Computed values

PET-OMat-S (machine-learned potential) run on La5Ag2Sn (I4/mcm, no. 140) finished: G_Hill = 12.52 GPa, polycrystalline Young's modulus (Hill) = 34.04 GPa, C11 = 56.07 GPa, C12 = 31.03 GPa, C13 = 35.93 GPa, C33 = 45.66 GPa
DFT-PBEsol run on Cd4HgZnS6 (P3m1) finished: G_Hill = 18.32 GPa, polycrystalline Young's modulus (Hill) = 50.12 GPa, C11 = 86.22 GPa, C12 = 51.79 GPa, C13 = 46.83 GPa